Computed values

At the B3LYP-D4/C-PCM with no outer waters level, [In(H₂NSO₃)(H₂O)₅]²⁺ in aqueous solution (octahedral, singlet, ligand bound by 1 amide N; ligand, in any protonation state: sulfamate) shows a bond length from In to the ligand's amide N of 2.279 Å, a shortest bond length from In to water of 2.199 Å and a longest bond length from In to water of 2.208 Å.